First-principles data

When an O atom (bonded to O and 2 Ti of the surface) of adsorbed atomic O on clean anatase TiO2(101) surface (areal coverage of 0.86 per square nanometer) is calculated with r2SCAN+rVV10, the bond length O-O (to the surface) is 1.44 Å, the shortest bond length O-Ti (to the surface) is 2.01 Å, the longest bond length O-Ti (to the surface) is 2.02 Å and the height above the adsorbate-free surface's top heavy atom is 0.1 Å. When the O–Al complex (O_i–Al_Ga) in β-gallium oxide (space group C2/m, No. 12) (+1 charge state, on 6-fold gallium and 3-fold oxygen sites, in C1 symmetry) is calculated with RPBE at r2SCAN's lattice, the bond length O-O (at the defect) is 1.351 Å and the mean distance from Al to 4 O neighbours (for the defect's Al) is 1.883 Å. When Hf on La's site next to interstitial O in hexagonal La2O3 (space group P-3m1) (charge +1, at a 6-fold site of O, C1 symmetry) is calculated with PBEsol at r2SCAN's lattice, the bond length O-O (at the defect) is 1.460 Å. When Cl on O's site next to interstitial O in monoclinic ZrO2 (space group P21/c) (charge +1, at a 3-fold site of O, C1 symmetry) is calculated with DFT (r2SCAN), the bond length O-O (at the defect) is 1.484 Å and the net spin moment is 0 μB. We ran r2SCAN+rVV10 on an O atom (in F4HO2W; bonded to O and W) of the adsorbed product of the step O-WF5* + H2O2 → O-WF4(OOH)* + HF (earlier: WF6 binds at O-H and loses F as HF) on SiO2(101) (α-cristobalite, single SiOH: 4.9 nm⁻²) (areal coverage of 0.61 per square nanometer) (remark: the product may have lower forms) and found that its bond length O-O is 1.39 Å, its bond length O-W is 1.86 Å and its height above the adsorbate-free surface's top heavy atom is 1.4 Å. We ran r2SCAN+rVV10 on a surface O atom (bonded to O and 3 Hf; 4.7 Å below the adsorbate-free surface's top heavy atom; one of 2 alike) beside reacted F2 (split into 2 × F (on Hf)) on amorphous HfO2 with 6.7 F per nm² (coverage 0.84 per nm²) (remark: one small patch, and a learned potential made the glass; the surface is metastable, as it has a lower form; other products may be lower) and found that its bond length O-O is 1.46 Å, its shortest bond length O-Hf is 2.24 Å and its longest bond length O-Hf is 2.45 Å.